compound  symmetry  case  functional  substitutional energy [eV]
ilmenite-type zinc metasilicate  R$\bar{3}$  iron substitutional on zinc, substitution level 1/8  r²SCAN  1.20
monoclinic InAl$_5$As$_5$Sb  Pm  sulfur substitutional on arsenic (site 2 of 5), substitution level 1/20  HSE  0.51
YAu2Si2  I4/mmm  Sb substituting for Si, 1 in 10  GGA-PBEsol  1.03
cubic BaFeO$_3$  Pm$\bar{3}$m  europium substitutional on barium, substitution level 1/7  GGA-PBEsol  -1.26